Simulation summary

monoclinic Ge2 N4 O1 S1 Si2 (Cm) by HSE06+D3(BJ) (remark: doubtful: it includes the strain energy of another functional's geometry) → enthalpy of mixing ΔH_mix from the Cm end members GeSiN2O and GeSiN2S -59.57 meV per atom